DFT results

r2SCAN+rVV10 run on a-Ge₄₇Se₃₄In₁₉ (remark: a learned potential made the glass) finished: isochoric specific heat capacity from harmonic phonons at 500 K = 0.296 J/g·K, isochoric specific heat capacity from harmonic phonons at 600 K = 0.298 J/g·K